Calculated properties

amorphous SiO2 with 4.1 OH groups per square nanometer, reaction O-H* + O-SiMe2Cl* → (O)2SiMe2* + HCl (later ligand exchange; following O-H* + SiMe2Cl2 → O-SiMe2Cl* + HCl; the grafted Si is bonded to one O of the surface), in-plane supercell area 1.45 nm² by transition-state theory on ωB97M-V//r²SCAN+rVV10 with a CCSD(T) cluster correction (remark: r2SCAN+rVV10 missed its lab check on barriers; one patch of a glass that a learned potential made) → decadic logarithm of the kinetic constant for passing over the barrier, k in s⁻¹, at 100 °C -6.9, decadic logarithm of the kinetic constant for passing over the barrier, k in s⁻¹, at 200 °C -3.0, decadic logarithm of the kinetic constant for passing over the barrier, k in s⁻¹, at 300 °C -0.4, decadic logarithm of the kinetic constant for passing over the barrier, k in s⁻¹, at 400 °C 1.4